compound; case; theory; remark; VBM depth below vacuum [eV]
Hf3Se8Ti; free-standing 2D crystal, in-plane uniaxial ε = +1%, ⊥ shortest lattice translation, other dimensions kept constant; rev-vdW-DF2; -; 5.6
Se3TeZr2; free-standing 2D crystal; HSE06 hybrid DFT; -; 6.1
InS; free-standing 2D crystal, in-plane uniaxial ε = +0.8%, ⊥ shortest lattice translation; DFT-LDA; -; 6.6
SSeTi; free-standing 2D crystal, using the SnSSe cell parameters; WC; -; 6.0
MoSSe; free-standing 2D crystal, both in-plane lattice constants changed by +2%; DFT (PBEsol); doubtful; 5.3
MgPbO2; sheet, +1.5% biaxial strain in its plane; rSCAN; doubtful; 4.8
GeTe; sheet; DFT (PBEsol); -; 4.1
As4Se3S3; sheet, +1% uniaxial strain along a shortest lattice vector; DFT (PBE); doubtful; 5.4
Br2Pb; free-standing 2D crystal; DFT (PBEsol); -; 6.9
BrO3; free-standing 2D crystal; DFT (PBEsol); -; 8.1
B2NP; free-standing 2D crystal, both in-plane lattice constants changed by +3%; HSE03; -; 5.6
S2W; free-standing 2D crystal; r2SCAN meta-GGA; -; 5.9